Computed values

When orthorhombic ordered Ta0.4Nb0.6C (#71) (+0.75% uniaxial strain along [100]) is calculated with DFT (PBEsol), the volume is 11.0 Å³/atom.